Calculations on P4S3Se3 (Cm) (+2.4% biaxial strain in the (001) plane) with PBE+D3(BJ) yield a longest distance from Se to its first shell of neighbours of 2.590 Å and a strain normal to the (001) plane of -1.401 %. Calculations on Zr2Sn3Se10 (C2/m) (+1% biaxial strain in the (100) plane) with PBE+D3(BJ) yield a longest distance from Se to its first shell of neighbours of 2.786 Å and a strain normal to the (100) plane of -1.023 %. With PBEsol, we obtain for Te2Se7 (P1) (at 0.5 GPa) a longest distance from Se to its first shell of neighbours of 2.657 Å and a change in volume of -1.753 %. Calculations on Pb2SiSe4 (P21/c) (-1.5% biaxial strain in the (001) plane) with PBEsol yield a longest distance from Se to its first shell of neighbours of 2.292 Å and a strain normal to the (001) plane of 1.443 %. With rev-vdW-DF2, we obtain for Ge4SSe3 (Pmc21) (-2% uniaxial strain along [100]) a longest distance from Se to its first shell of neighbours of 2.612 Å and a mean transverse strain of 0.970 %. Calculations on SnPt3Se8 (C2/m) (+1% biaxial strain in the (100) plane) with PBE+D3(BJ) yield a longest distance from Se to its first shell of neighbours of 2.724 Å and a strain normal to the (100) plane of -1.602 %. With r2SCAN, we obtain for SnSSe (Cc) (+0.8% uniaxial strain along [010]) a longest distance from Se to its first shell of neighbours of 2.542 Å and a mean transverse strain of -0.196 %. Calculations on Hg2SSe (Cm) (+2.4% biaxial strain in the (001) plane) with PBEsol yield a longest distance from Se to its first shell of neighbours of 2.681 Å and a strain normal to the (001) plane of -3.125 %. With LDA, we obtain for Mg3Cd4HgSe8 (Pm) (-1% biaxial strain in the (010) plane) a longest distance from Se to its first shell of neighbours of 2.620 Å and a strain normal to the (010) plane of 1.169 %. With PBEsol, we obtain for Ga6Se7 (P21/m) (at 2 GPa) a longest distance from Se to its first shell of neighbours of 2.710 Å and a change in volume of -3.693 %. Calculations on Pb4Sn2S4TeSe (Amm2) (-0.5% biaxial strain in the (001) plane) with PBE yield a longest distance from Se to its first shell of neighbours of 3.103 Å and a strain normal to the (001) plane of 0.648 %. Calculations on BiP3Se2Te4 (Imm2) with r2SCAN yield a longest distance from Se to its first shell of neighbours of 3.155 Å. Calculations on Cu2FeSnSe4 (Fmm2) (-0.8% biaxial strain in the (100) plane) with PBE yield a longest distance from Se to its first shell of neighbours of 2.668 Å and a strain normal to the (100) plane of 0.686 %. Calculations on W3MoS4Se4 (Pm) (-1.5% uniaxial strain along [010]) with PBE+D3(BJ) yield a longest distance from Se to its first shell of neighbours of 2.541 Å and a mean transverse strain of 0.250 %. Calculations on CuVSSe (Pmm2) (+0.5% biaxial strain in the (001) plane) with PBEsol yield a longest distance from Se to its first shell of neighbours of 2.420 Å and a strain normal to the (001) plane of -0.767 %. Calculations on Hg6S2SeTe3 (Cm) (+2% biaxial strain in the (001) plane) with LDA yield a longest distance from Se to its first shell of neighbours of 2.693 Å and a strain normal to the (001) plane of -2.497 %. Calculations on LiMnSeTe (Cm) (-3% uniaxial strain along [100]) with PBEsol yield a longest distance from Se to its first shell of neighbours of 2.519 Å and a mean transverse strain of 1.171 %. Calculations on PdSe2O5 (C2/c) (-3% biaxial strain in the (010) plane) with rev-vdW-DF2 yield a longest distance from Se to its first shell of neighbours of 1.816 Å and a strain normal to the (010) plane of 2.115 %. Calculations on ZrVSe4 (Pc) (-3.6% biaxial strain in the (001) plane) with PBEsol yield a longest distance from Se to its first shell of neighbours of 2.709 Å and a strain normal to the (001) plane of 3.396 %. With PBEsol, we obtain for Pd2TeSe3 (P21) (+1.6% biaxial strain in the (010) plane) a longest distance from Se to its first shell of neighbours of 2.689 Å and a strain normal to the (010) plane of -1.638 %. With PBE+D3(BJ), we obtain for In2Ga2Se3Te (Cm) (+2% biaxial strain in the (100) plane) a longest distance from Se to its first shell of neighbours of 2.705 Å and a strain normal to the (100) plane of -1.510 %. With PBE, we obtain for Sr3CaSe4 (Cmmm) (-1.6% biaxial strain in the (001) plane) a longest distance from Se to its first shell of neighbours of 3.153 Å and a strain normal to the (001) plane of 1.072 %. With PBEsol, we obtain for Cd3SeTe2 (Imm2) (+2.25% biaxial strain in the (001) plane) a longest distance from Se to its first shell of neighbours of 2.688 Å and a strain normal to the (001) plane of -3.236 %. Calculations on Al2SeS (Pmn21) with PBE yield a longest distance from Se to its first shell of neighbours of 2.465 Å.